Hg₂Al in Cmmm, orthorhombic
functional: r2SCAN+D3(BJ)-ATM
calculated band gap: 0.0 eV

CuCo₂Al₃ in P4/mmm, tetragonal
functional: PET-OMat-S (machine-learned potential)
compression modulus: 149 GPa